Computed values

r2SCAN-D4//ωB97X-D3(BJ) run on entrance-channel complex of the protolysis TiCl4(g) + (CH3)3CNH2(g) → Ti((CH3)3CNH)Cl3(g) + HCl(g), singlet spin state (remark: not checked against measurements) finished: H(298 K) − ΣH(free reactants, 298 K) = -62.5 kJ mol⁻¹
PW6B95-D3(BJ)//ωB97X-D3(BJ) run on the reactant complex of the gas-phase ligand exchange ZrF4 + SiH3N(CH3)2 → Zr(N(CH3)2)F3 + SiH3F, singlet (remark: not checked against measurements) finished: H(298 K) − ΣH(free reactants, 298 K) = -82.0 kJ mol⁻¹
PBE0-D3(BJ)//ωB97X-D3(BJ) run on the reactant complex of the gas-phase oxidative addition Ru(tmm)(CO)2 + N2H4 → Ru(NH2)2(tmm)(CO)2, singlet; tmm: trimethylenemethane (remark: not checked against measurements) finished: H(298 K) − ΣH(free reactants, 298 K) = -128.2 kJ mol⁻¹
PW6B95-D3(BJ)//ωB97X-D3(BJ) run on the product complex of the gas-phase ligand exchange Zn(CH3)2 + AlH3 → ZnH(CH3) + AlH2(CH3), singlet (remark: not checked against measurements) finished: H(298 K) − ΣH(free reactants, 298 K) = -117.9 kJ mol⁻¹
PBE0-D3(BJ)//ωB97X-D3(BJ) run on product complex of the gas-phase protolysis Ru(C2H5)Cp(CO)2 + CH3OH → Ru(C2H5)(CH3O)(CO)2 + CpH, singlet spin state (remark: not checked against measurements) finished: H(298 K) − ΣH(free reactants, 298 K) = 103.9 kJ mol⁻¹
ωB97M-V//ωB97X-D3(BJ) run on the product complex of the gas-phase oxygen transfer WO2Cl2 + CO → WOCl2 + CO2, singlet (remark: not checked against measurements; strong spin-orbit coupling is left out) finished: H(298 K) − ΣH(free reactants, 298 K) = 77.4 kJ mol⁻¹
ωB97M-V//ωB97X-D3(BJ) run on product complex of the gas-phase reaction Hf(CH3)2Cp2 + HOSiH2OSiH2OH → Hf(OSiH2OSiH2OH)(CH3)2Cp + CpH, singlet; second reactant: a molecular model of a pair of neighbouring silanols; surface modeled: silica (remark: not checked against measurements) finished: H(298 K) − ΣH(free reactants, 298 K) = -53.1 kJ mol⁻¹
PW6B95-D3(BJ)//ωB97X-D3(BJ) run on complex formed between MoOF4 and Si(OH)(OSiH3)3 in the gas phase before they react to yield MoO(OH)F3 and SiF(OSiH3)3, singlet; second reactant: a molecular model of a lone silanol; surface modeled: silica (remark: not checked against measurements) finished: H(298 K) − ΣH(free reactants, 298 K) = -77.9 kJ mol⁻¹
ωB97M-V//ωB97X-D3(BJ) run on the reactant complex of the gas-phase protolysis Ir(acac)(CO)2 + HN(CH3)2 → Ir(N(CH3)2)(CO)2 + Hacac, singlet; Hacac: acetylacetone (enol), acac: acetylacetonate (remark: not checked against measurements) finished: H(298 K) − ΣH(free reactants, 298 K) = -17.5 kJ mol⁻¹
ωB97M-V//ωB97X-D3(BJ) run on reactant complex of the gas-phase ligand exchange Rh(C2H4)2Cp + AlCl3 → Rh(C2H4)2Cl + AlCpCl2, singlet spin state (remark: not checked against measurements) finished: H(298 K) − ΣH(free reactants, 298 K) = -114.5 kJ mol⁻¹
r2SCAN-D4//ωB97X-D3(BJ) run on the reactant complex of the gas-phase oxidative addition Rh(acac)(cod) + HCl → RhH(acac)(cod)Cl, singlet; acac: acetylacetonate, cod: 1,5-cyclooctadiene (remark: not checked against measurements) finished: H(298 K) − ΣH(free reactants, 298 K) = -32.6 kJ mol⁻¹
PBE0-D3(BJ)//ωB97X-D3(BJ) run on entrance-channel complex of the gas-phase RhCl(CO)2 + Zn(C2H5)2 → Rh(C2H5)(CO)2 + Zn(C2H5)Cl exchange reaction, singlet spin state (remark: not checked against measurements) finished: H(298 K) − ΣH(free reactants, 298 K) = -87.2 kJ mol⁻¹
r2SCAN-D4//ωB97X-D3(BJ) run on intermediate species in the vapor-phase ligand exchange of TiI4 with TiCl4 producing TiClI3 and TiCl3I, singlet state, after bond formation but before bond cleavage (remark: not checked against measurements) finished: H(298 K) − ΣH(free reactants, 298 K) = 32.2 kJ mol⁻¹
ωB97M-V//ωB97X-D3(BJ) run on reactant complex of the gas-phase oxidative addition Rh(Me-amd)(CO) + H2O → RhH(Me-amd)(OH)(CO), singlet; Me-amd: N,N'-dimethylacetamidinate (remark: not checked against measurements) finished: H(298 K) − ΣH(free reactants, 298 K) = -80.8 kJ mol⁻¹
PBE0-D3(BJ)//ωB97X-D3(BJ) run on reactant adduct in the vapor-phase protolysis step ZrCl4 + N2H4 → Zr(NH2NH)Cl3 + HCl, singlet spin state (remark: not checked against measurements) finished: H(298 K) − ΣH(free reactants, 298 K) = -103.8 kJ mol⁻¹
r2SCAN-D4//ωB97X-D3(BJ) run on product complex of the gas-phase ligand exchange CuCl + Al(N(CH3)2)3 → Cu(N(CH3)2) + Al(N(CH3)2)2Cl, singlet spin state (remark: not checked against measurements) finished: H(298 K) − ΣH(free reactants, 298 K) = -196.3 kJ mol⁻¹
r2SCAN-D4//ωB97X-D3(BJ) run on product complex of the gas-phase protolysis RhCp(CO)2 + N2H4 → Rh(NH2NH)(CO)2 + CpH, singlet spin state (remark: not checked against measurements) finished: H(298 K) − ΣH(free reactants, 298 K) = 48.0 kJ mol⁻¹
ωB97M-V//ωB97X-D3(BJ) run on product complex of the gas-phase ligand exchange Co(acac)2 + AlH3 → CoH(acac) + AlH2(acac), quartet; acac: acetylacetonate (remark: not checked against measurements) finished: H(298 K) − ΣH(free reactants, 298 K) = -155.6 kJ mol⁻¹
PW6B95-D3(BJ)//ωB97X-D3(BJ) run on product complex for the gas-phase ligand-exchange reaction TiBr4 + Al(C2H5)3 → Ti(C2H5)Br3 + Al(C2H5)2Br, singlet spin state (remark: not checked against measurements) finished: H(298 K) − ΣH(free reactants, 298 K) = -97.2 kJ mol⁻¹
PBE0-D3(BJ)//ωB97X-D3(BJ) run on pre-reaction adduct of CH3C(O)OH with the OSiH2OSiH2OSiH2 ring en route to CH3C(O)OSiH2OSiH2OSiH2OH in the gas phase, singlet; second reactant: a molecular model of a siloxane ring of three Si; surface modeled: silica (remark: not checked against measurements) finished: H(298 K) − ΣH(free reactants, 298 K) = -27.0 kJ mol⁻¹
ωB97M-V//ωB97X-D3(BJ) run on the reactant complex of the gas-phase reaction HfCl4 + HOSiH2OSiH2OH → Hf(OSiH2OSiH2OH)Cl3 + HCl, singlet; path: direct proton transfer from the second OH; second reactant: a molecular model of a pair of neighbouring silanols; surface modeled: silica (remark: not checked against measurements) finished: H(298 K) − ΣH(free reactants, 298 K) = -127.9 kJ mol⁻¹
ωB97M-V//ωB97X-D3(BJ) run on exit-channel complex of the gas-phase RuCl2(CO)3 + SiH3 → RuCl(CO)3 + SiH3Cl abstraction, spin doublet (remark: not checked against measurements) finished: H(298 K) − ΣH(free reactants, 298 K) = -215.4 kJ mol⁻¹
ωB97M-V//ωB97X-D3(BJ) run on complex of MoO2(SiH3)I with SiH3I resulting from gas-phase silyl group transfer between MoO2I2 and Si2H6, singlet spin state (remark: not checked against measurements) finished: H(298 K) − ΣH(free reactants, 298 K) = 21.8 kJ mol⁻¹
ωB97M-V//ωB97X-D3(BJ) run on reactant complex of the gas-phase abstraction Ir(acac)(CO)2 + NH2 → Ir(CH3C(O)CHC(CH2)O)(CO)2 + NH3, doublet; acac: acetylacetonate (remark: not checked against measurements) finished: H(298 K) − ΣH(free reactants, 298 K) = -11.0 kJ mol⁻¹
PW6B95-D3(BJ)//ωB97X-D3(BJ) run on reactant complex (RC) of WCl5(g) + Si(OH)(NH2)3(g) → W(OSi(NH2)3)Cl4(g) + HCl(g), doublet; second reactant: a molecular model of a silanol on nitride; surface modeled: silicon nitride (remark: not checked against measurements; strong spin-orbit coupling is left out) finished: H(298 K) − ΣH(free reactants, 298 K) = -128.5 kJ mol⁻¹
r2SCAN-D4//ωB97X-D3(BJ) run on product complex for the gas-phase ligand-exchange reaction Al(CH3)2Cl + AlI3 → Al(CH3)ClI + Al(CH3)I2, singlet spin state (remark: not checked against measurements) finished: H(298 K) − ΣH(free reactants, 298 K) = -123.3 kJ mol⁻¹
PW6B95-D3(BJ)//ωB97X-D3(BJ) run on the product complex of the gas-phase abstraction IrCl3 + SiH3 → IrCl2 + SiH3Cl, quartet (remark: not checked against measurements; strong spin-orbit coupling is left out) finished: H(298 K) − ΣH(free reactants, 298 K) = -223.4 kJ mol⁻¹
ωB97M-V//ωB97X-D3(BJ) run on the reactant complex of the gas-phase abstraction TiF4 + CH3 → TiF3 + CH3F, doublet (remark: not checked against measurements) finished: H(298 K) − ΣH(free reactants, 298 K) = -7.7 kJ mol⁻¹
PW6B95-D3(BJ)//ωB97X-D3(BJ) run on intermediate of the gas-phase ligand exchange CoCp2 + AlCl3 → CoCpCl + AlCpCl2, doublet, with both the old and the new bonds (remark: not checked against measurements) finished: H(298 K) − ΣH(free reactants, 298 K) = -45.4 kJ mol⁻¹
r2SCAN-D4//ωB97X-D3(BJ) run on reactant complex (RC) of HfCl4(g) + SiH3NHSiH3(g) → Hf(N(SiH3)2)Cl3(g) + HCl(g), singlet; second reactant: a molecular model of an imide bridge; surface modeled: silicon nitride (remark: not checked against measurements) finished: H(298 K) − ΣH(free reactants, 298 K) = -53.3 kJ mol⁻¹
PBE0-D3(BJ)//ωB97X-D3(BJ) run on reactant complex of the gas-phase reaction Ru(C2H5)Cp(CO)2 + C6H5OH → Ru(OC6H5)(C2H5)(CO)2 + CpH, singlet; second reactant: a molecular model of a phenolic hydroxyl; surface modeled: an oxidised carbon mask, or a resist (remark: not checked against measurements) finished: H(298 K) − ΣH(free reactants, 298 K) = -29.2 kJ mol⁻¹
r2SCAN-D4//ωB97X-D3(BJ) run on pre-reaction complex of the gas-phase silylation CuI + Si2H6 → Cu(SiH3) + SiH3I, singlet spin state (remark: not checked against measurements) finished: H(298 K) − ΣH(free reactants, 298 K) = -124.5 kJ mol⁻¹